Calculated properties

Y2RhPd3Ge4 (space group P-4m2)
functional: r²SCAN
interband ε2 at 0.5 eV: 45
interband ε2 at 0.75 eV: 28
interband ε2 at 1 eV: 28
interband ε2 at 1.25 eV: 24
interband ε2 at 1.5 eV: 25
interband ε2 at 2 eV: 14